First-principles data

Co2Sb2Sr(101) in I4/mmm, 4.0 Å thick layer
functional: hybrid DFT (HSE06)
density of states within about 0.2 eV of the Fermi level: 0.108 states/eV per atom
spin polarisation near the Fermi level: 96.59 %
largest spin moment on one atom: 2.047 μB

BaO8RuV2(10-10) in P-3m1, 9.5 Å thick layer
functional: DFT (PBEsol)
density of states within about 0.2 eV of the Fermi level: 0.325 states/eV per atom
spin polarisation near the Fermi level: 89.55 %
largest spin moment on one atom: 0.576 μB

YScSi in I4/mmm, (001) surface, 7.6 Å film
functional: MS1
density of states within about 0.2 eV of the Fermi level: 1.398 states/eV per atom

Au2La8Pt(110) in C2/m, 15.0 Å thick layer
functional: r2SCAN+D3(BJ)
density of states within about 0.2 eV of the Fermi level: 1.170 states/eV per atom

PdAg5 in Cmmm, (100) surface, 4.0 Å film
functional: r2SCAN+SOC
remark: doubtful
density of states within about 0.2 eV of the Fermi level: 0.310 states/eV per atom

Ge2LaPdSi(100) in I4mm, 11.1 Å thick layer
functional: DFT (r2SCAN)
density of states within about 0.2 eV of the Fermi level: 0.388 states/eV per atom

Cu3Ir in P63/mmc
functional: optB86b-vdW
density of states within about 0.2 eV of the Fermi level: 0.936 states/eV per atom

Ca3Pd4Zr in P4/mmm
functional: vdW-DF3-opt1
density of states within about 0.2 eV of the Fermi level: 0.457 states/eV per atom

HfScSn(100) in P4/nmm, 10.5 Å thick layer
functional: DFT (PBEsol)
density of states within about 0.2 eV of the Fermi level: 1.085 states/eV per atom

Mg2LaSnGe, (100) film, about 9 Å thick, with Cd for the outermost Mg
functional: hybrid DFT (HSE06)
remark: doubtful
density of states within about 0.2 eV of the Fermi level: 0.330 states/eV per atom

Y4HfN5 in I4/m
functional: DFT (PBEsol)
density of states within about 0.2 eV of the Fermi level: 0.137 states/eV per atom
shear modulus (Hill average): 142.7 GPa
Young's modulus (Hill average): 342.8 GPa
elastic constant C11: 389.9 GPa
elastic constant C12: 95.64 GPa
elastic constant C13: 87.51 GPa

Zr2ZnN in Cmcm, (001) surface, 8.8 Å film
functional: hybrid DFT (HSE06)
density of states within about 0.2 eV of the Fermi level: 0.446 states/eV per atom

Pd2Pt4V(110) in C2/m, 7.0 Å thick layer
functional: hybrid DFT (HSE06)
density of states within about 0.2 eV of the Fermi level: 0.373 states/eV per atom

In2MgRh3 in P-3m1
functional: r2SCAN+SOC
density of states within about 0.2 eV of the Fermi level: 0.237 states/eV per atom

Co2Ni3As2, (010) film, about 11 Å thick (on the ordered crystal's own axes), with Ru for the outermost Co
functional: DFT-LDA
density of states within about 0.2 eV of the Fermi level: 1.043 states/eV per atom

Ni2SiZr, (10-10) thin film, slab thickness of about 10 Å, indexed in the ordered cell, Ni atoms nearest the surface replaced with Ru
functional: hybrid DFT (HSE06)
density of states within about 0.2 eV of the Fermi level: 0.318 states/eV per atom

Au3Pd2Sn2(010) in C2/m, 8.7 Å thick layer
functional: DFT (r2SCAN)
remark: doubtful
density of states within about 0.2 eV of the Fermi level: 0.357 states/eV per atom

Ni2Sn3, (0001) thin film, roughly 12 Å in thickness, outermost Sn sites occupied by Ge
functional: hybrid DFT (HSE06)
remark: doubtful
density of states within about 0.2 eV of the Fermi level: 0.381 states/eV per atom

RuSnTiV(110) in F-43m, 11.1 Å thick layer
functional: DFT (r2SCAN)
density of states within about 0.2 eV of the Fermi level: 0.360 states/eV per atom
spin polarisation near the Fermi level: 80.15 %
largest spin moment on one atom: 2.625 μB

BaGaNiPd(11-20) in R3m, 8.6 Å thick layer
functional: hybrid DFT (HSE06)
density of states within about 0.2 eV of the Fermi level: 0.448 states/eV per atom

Au2Ge2Sr3, (001) thin film, ~14 Å thick, indexed on the ordered crystal's axes
functional: rev-vdW-DF2
density of states within about 0.2 eV of the Fermi level: 0.850 states/eV per atom

CaSc2Zn9(100) in C2/m, 12.8 Å thick layer
functional: DFT (PBEsol)
density of states within about 0.2 eV of the Fermi level: 0.620 states/eV per atom

Sb3Se8V in R-3m, two-dimensional (2D) nanosheet, 2 ML
functional: DFT (r2SCAN)
remark: doubtful
density of states within about 0.2 eV of the Fermi level: 0.263 states/eV per atom
spin polarisation near the Fermi level: 1.47 %

MgS2Sc(11-20) in R-3m, 9.0 Å thick layer
functional: DFT (PBEsol)
density of states within about 0.2 eV of the Fermi level: 0.547 states/eV per atom